diffusion of Be along the fcc Rh Σ5 (310)[001] symmetric tilt GB by RPBE (remark: the same calculation in r2SCAN missed its lab check) => migration energy of the Be–vacancy pair on Rh sites along [001] 0.73 eV, migration energy of the Be–vacancy pair on Rh sites along [1-30] 0.91 eV, beryllium interstitial or interstitialcy migration barrier in the [001] direction 1.41 eV, beryllium interstitial or interstitialcy migration barrier in the [1-30] direction 1.49 eV